Calculated properties

- Sc₆O (P-31m, trigonal), -4.5% uniaxial strain along [0001]: optB88-vdW electronic DOS in a window of about ±0.2 eV centered on the Fermi energy 1.381 states/eV per atom, total energy per atom referenced to zero strain 15.00 meV per atom, σ_uniaxial (tensile > 0) -5.261 GPa